Calculations on La,Y-codoped polar orthorhombic (Pca2_1) Hf₀.₅Zr₀.₅O₂ with La on 3.12% and Y on 3.12% of the cation sites and compensating vacancies on 1.56% of the O sites (stress-free, one quasi-random Hf15Zr15LaYO63 cell, uniform polarization reversal with oxygen crossing the cation planes, through Pbcm) with r²SCAN+rVV10 yield a transition-state cell volume normalised by the number of cation sites of 33.22 Å^3 and a calculated band-gap energy (at the transition state) of 3.88 eV.

With r²SCAN+rVV10, we obtain for Si-doped layered hexagonal Al₀.₆₇Sc₀.₃₃N with charge-compensating cation vacancies (Si on 18.8%, vacancies on 6.25% of cation sites), layers held flat (stress-free, one quasi-random Al20Sc16Si9N48 cell) a volume per cation site of 21.42 Å^3 and a lattice parameter ratio c/a of 1.276.

With r²SCAN+rVV10, we obtain for ZB Al₀.₇₅Sc₀.₂₅N containing 12.5% boron (cation basis) (stress-free, one quasi-random Al30Sc12B6N48 cell) a volume per cation site of 21.69 Å^3.

Calculations on ZrO₂ in the polar orthorhombic phase (space group Pca2_1, No. 29) with uncompensated V_O on 4.69% of O sites (stress-free, Zr32O61 cell, lowest unconstrained path found for polarization reversal in 32 formula units) with r²SCAN+rVV10 (remark: the saddle is unconfirmed) yield a transition-state cell volume normalised by the number of cation sites of 33.71 Å^3 and a calculated band-gap energy (at the transition state) of 1.28 eV.

With r²SCAN+rVV10, we obtain for Y-substituted wurtzite Al₀.₈₃Sc₀.₁₇N (8.33% cation-site substitution) (stress-free, one quasi-random Al36Sc8Y4N48 cell) a volume per cation site of 22.95 Å^3, a lattice parameter ratio c/a of 1.551 and a mean internal coordinate u of 0.3912.

Calculations on Y-doped layered hexagonal AlN (41.7% of cation sites, layers held flat) (stress-free, one quasi-random Al28Y20N48 cell) with r²SCAN+rVV10 yield a volume per cation site of 25.74 Å^3 and a lattice parameter ratio c/a of 1.287.

With r²SCAN+rVV10, we obtain for O-deficient t-ZrO₂ (P42/nmc) with 1.56% of O sites vacant and uncompensated (clamped to the polar phase's (001) plane at -2% biaxial strain, in its own lowest orientation, Zr32O63 cell) a volume per cation site of 32.78 Å^3 and an average biaxial film stress σf (compressive negative) of -7.4 GPa.

With r²SCAN+rVV10, we obtain for rock-salt AlN doped with 4.17 at.% Lu (cation basis) (stress-free, one quasi-random Al46Lu2N48 cell) a volume per cation site of 16.91 Å^3.

Calculations on HfO₂:(La,F) in the polar Pca2₁ phase, 12.5% cation-site La and 6.25% anion-site F (stress-free, one quasi-random Hf28La4O60F4 cell) with r²SCAN+rVV10 yield a volume per cation site of 34.83 Å^3 and a mean displacement of the anions along the polar axis from the cubic fluorite positions of 0.270 Å.

With r²SCAN+rVV10, we obtain for ZrO₂:Ba (Pca2₁, 6.25% cation-site substitution, 3.12% of O sites vacant for charge balance) (stress-free, one quasi-random Zr30Ba2O62 cell, lowest unconstrained path found for polarization reversal in 32 formula units) a transition-state cell volume normalised by the number of cation sites of 34.21 Å^3 and a calculated band-gap energy (at the transition state) of 4.16 eV.

With r²SCAN+rVV10, we obtain for indium and niobium co-doped o-HfO₂ (Pbcn), dopant contents 12.5% In and 12.5% Nb of cation sites (stress-free, one quasi-random Hf24In4Nb4O64 cell) a volume per cation site of 36.35 Å^3.

Calculations on monoclinic (P21/c) HfO2 with uncompensated vacancies on 1.56% of the O sites (clamped to the polar phase's (111) plane at +2% biaxial strain, in its own lowest orientation, Hf32O63 cell) with r²SCAN+rVV10 yield a volume per cation site of 33.06 Å^3 and an average biaxial film stress σf (compressive negative) of -2.5 GPa.